DFT results

With SevenNet-l3i5 (machine-learned potential), we obtain for MnAl2S2Se2 (P1) (remark: without LO-TO splitting) a top optical phonon of 409 cm-1.